DFT results

Compound & Symmetry & System & Theory & Remark & γ$_{surf}$ [J m-2] \\
\hline
NbI$_{3}$Cl & C2/m, monoclinic & (010)-oriented surface & r²SCAN+rVV10 & - & 0.25 \\
CsCdIn$_{3}$ & I4mm, tetragonal & (001)-oriented surface, another cut of the same face & r²SCAN+rVV10 & - & 0.55 \\
La$_{2}$IrAu & P2$_{1}$/m, monoclinic & (20$\bar{1}$)-oriented surface & r2SCAN & - & 0.88 \\
LaMg$_{8}$Al$_{4}$ & I4/mmm, tetragonal & (001)-oriented surface & r2SCAN & - & 0.83 \\
perrierite-type Sr$_{4}$Ti$_{5}$Si$_{4}$O$_{22}$ & C2/m, monoclinic & (20$\bar{3}$)-oriented surface & r2SCAN & may be polar & 1.19 \\
Sc5Si3 & P63/mcm & (10-10) surface & r2SCAN & - & 1.63 \\
Zr$_{3}$O & P6$_{3}$22, hexagonal & (20$\bar{2}$1)-oriented surface & r2SCAN & - & 1.96 \\
HfTaAlC & P$\bar{6}$m2, hexagonal & (20$\bar{2}$1)-oriented surface & r2SCAN & - & 2.21 \\
LaRuSi$_{3}$ & I4mm, tetragonal & (112)-oriented surface & r2SCAN & - & 1.37 \\
BaPb$_{3}$O$_{4}$ & P$\bar{6}$2c, hexagonal & (10$\bar{1}$0)-oriented surface & r2SCAN & - & 0.38 \\
CaCu$_{4}$P$_{2}$ & P4$_{2}$/mnm, tetragonal & (201)-oriented surface & r2SCAN & - & 1.11 \\
NbMn & Pm$\bar{3}$m, cubic & (110)-oriented surface, spin polarisation off & r2SCAN & - & 2.95 \\
Be$_{2}$SnGeP$_{4}$ & I$\bar{4}$, tetragonal & (123)-oriented surface & r2SCAN & may be polar & 1.12 \\
rocksalt HoSe & Fm$\bar{3}$m, cubic & (100)-oriented surface & r2SCAN & - & 0.48 \\
CuCr2Se4 & Fd-3m & (100) surface & r2SCAN & - & 0.66 \\
Ta4GaSi & I422 & (211) surface & r2SCAN & - & 2.65 \\